formula & symmetry & case & theory & ⟨d(Si–O)⟩ over 4 neighbours for the defect's Si with the shorter nearest O separation (72-site supercell, one k-point) [Å] & mean distance from Si to 3 O neighbours for the defect's Si with the longer distance to its nearest O, 72-site cell, one k-point [Å] \\
\hline
monoclinic ZrO$_2$ & P2$_1$/c, No. 14 & Si-Si pair (Si$_\text{Zr}$–Si$_\text{Zr}$), charge +1, C1 symmetry & RPBE at r2SCAN's lattice & 1.663 & 1.801 \\